Simulation summary

CdCu2SiTeS3 (Cm)
functional: DFT-r2SCAN
Cu 3d orbital occupancy per atom: 9.8
band center ε_3d − E_VBM of occupied Cu states: -1.85 eV
Cd 4d orbital occupancy per atom: 10
band center ε_4d − E_VBM of occupied Cd states: -9.10 eV
Si 3p orbital occupancy per atom: 2.3
Te 5s orbital occupancy per atom: 1.8

GdCsS2 (R-3m)
functional: r²SCAN+rVV10
band center ε_3p − E_VBM of occupied S states: -1.29 eV

SnMgCu2Se4 (P-42m)
functional: DFT-r2SCAN
reflectivity (450 nm): 23 %
reflectivity (550 nm): 22 %
reflectivity (633 nm): 23 %
reflectivity (650 nm): 23 %

SnVTa (I4mm)
functional: DFT-r2SCAN
Sn 5p orbital occupancy per atom: 2.9
occupied Sn 5p band centre relative to E_F: -3.80 eV

GaIrTh (P-62m)
functional: DFT-r2SCAN
EFG V_zz (Th): 23.9 ×10²¹ V/m²
thorium electric field gradient (EFG) asymmetry parameter: 0.72
size of the Th NMR quadrupolar coupling C_Q: 1795 MHz
highest NQR transition frequency for Th: 497 MHz
EFG V_zz (Ga): -6.95 ×10²¹ V/m²
gallium electric field gradient (EFG) asymmetry parameter: 0.46

La4SbP3 (Pmmm)
functional: r²SCAN+rVV10
λ_dip (reflectance): 520 nm
reflectance at the dip: 31 %

Ga3Cu2Y (P6/mmm)
functional: DFT-r2SCAN
reflectivity (450 nm): 57 %
reflectivity (550 nm): 63 %
reflectivity (633 nm): 66 %
reflectivity (650 nm): 65 %

Pt2BiLiO4 (P4/nmm)
functional: r²SCAN shifted to the HSE06 gap + SOC
refractive index in the long-wavelength limit: 3.02
ion-clamped dielectric constant: 9.11
RI at 589 nm: 3.89
birefringence Δn at long wavelengths: 0.137
double refraction for 589 nm light: 0.489
direct absorption onset at α = 1 μm⁻¹: 1.88 eV

Sn2ZnAgBa2 (P-6m2)
functional: DFT-r2SCAN
CIELAB lightness: 74
a*: -2
colour coordinate b*: 21
colour coordinate C* (CIELAB): 22

Ba6PTe2I3 (C2/m)
functional: r²SCAN+rVV10
resistivity–mean free path product along the worst axis: 41.7 ×10⁻¹⁶ Ω m²

Ag3PdMg4 (P4/mmm)
functional: DFT-r2SCAN
formation energy from the elements: -0.34 eV atom⁻¹

C2S2Cl4 (P21/c)
functional: r²SCAN+rVV10
average volume per atom: 21.4 Å3/atom

InScO3 (Pnma)
functional: DFT-HSE06
calculated band-gap energy: 4.45 eV

SnCuTi (P63/mmc)
functional: DFT-r2SCAN
formation energy from the elements: -0.23 eV atom⁻¹

Np2BaF8 (C2/m)
functional: DFT-HSE06
calculated band-gap energy: 3.83 eV

InZr5 (P-62m)
functional: DFT-r2SCAN
DOS(E_F): 0.72 per eV per atom

Ga2TeS2 (I41md)
functional: r²SCAN+rVV10
hole effective mass m_h* in the (001) plane: 2.2 mₑ
hole effective mass along c: 2.7 mₑ

Y2Rh4PtB4 (Fmmm)
functional: DFT-r2SCAN
G-modulus: 87.3 GPa
Young's modulus: 228 GPa
Poisson's coefficient ν: 0.31
density: 9.14 g/cm3
bulk modulus (K): 196 GPa
universal anisotropy factor A_U: 0.42

C10S2Cl6 (Pc)
functional: DFT-HSE06
calculated band-gap energy: 2.73 eV

AlCa3N (Pm-3m)
functional: DFT-r2SCAN
average volume per atom: 23.4 Å3/atom

AgYSe2 (P212121)
functional: DFT-r2SCAN
elastic constant C44: 28.7 GPa
elastic constant C55: 27.7 GPa
elastic constant C66: 22.7 GPa

U2Cs3SCl10 (I4/mmm)
functional: DFT-HSE06
largest sphere-integrated U moment magnitude: 1.53 μ_B
largest sphere-integrated S moment magnitude: 0.14 μ_B

VPa2F11 (C2/c)
functional: DFT-r2SCAN
average Bader volume of Pa: 16.8 Å3
average Bader volume of V: 9.4 Å3
average Bader volume of F: 15.8 Å3

Ni2RhAl3 (P4/mmm)
functional: DFT-r2SCAN
G-modulus: 92.6 GPa
Young's modulus: 239 GPa
Poisson's coefficient ν: 0.29
density: 6.80 g/cm3
bulk modulus (K): 189 GPa
universal anisotropy factor A_U: 1.0

MgCu6OF11 (P1)
functional: r²SCAN+U
Cu 3d orbital occupancy per atom: 9.2
band center ε_3d − E_VBM of occupied Cu states: -3.99 eV
O 2p orbital occupancy per atom: 5.1
band center ε_2p − E_VBM of occupied O states: -3.31 eV
F 2p orbital occupancy per atom: 5.7
band center ε_2p − E_VBM of occupied F states: -5.32 eV

SrMgGa (C2/m)
functional: DFT-r2SCAN
resistivity–mean free path product along the worst axis: 32.1 ×10⁻¹⁶ Ω m²

TaNi2Ir (Amm2)
functional: DFT-r2SCAN
elastic constant C11: 485 GPa
elastic constant C12: 168 GPa
elastic constant C13: 179 GPa
elastic constant C22: 459 GPa
elastic constant C23: 196 GPa
elastic constant C33: 456 GPa

CrMg5Se6 (C2/m)
functional: DFT-r2SCAN
separation of the two highest valence bands in the VBM spin channel: 1.14 eV

La2Au2In3 (C2/m)
functional: DFT-r2SCAN
unscreened free-carrier plasma energy ħω_p: 3.69 eV
minimum unscreened ħω_p over polarizations: 3.42 eV
lowest plasmon energy ħω_pl: 11.79 eV
plasmonic figure of merit −ε′/ε″ at 633 nm: 0.30
solar absorptivity of the opaque material: 39 %
luminous transmittance T_lum for a 10 nm thin film: 27 %

Al2Zn2Sm (I4/mmm)
functional: DFT-r2SCAN
G-modulus: 57.0 GPa
Young's modulus: 141 GPa
Poisson's coefficient ν: 0.23
density: 5.99 g/cm3
bulk modulus (K): 87.9 GPa
universal anisotropy factor A_U: 0.39

Sn2Rh3Mg2 (R-3m)
functional: DFT-r2SCAN
real part of the dielectric constant at a wavelength of 633 nm: -4.8
imaginary part of the dielectric function at 633 nm: 16

Pd8Ge2As (Immm)
functional: DFT-r2SCAN
average Bader volume of Pd: 15.8 Å3
average Bader volume of Ge: 13.0 Å3
average Bader volume of As: 14.7 Å3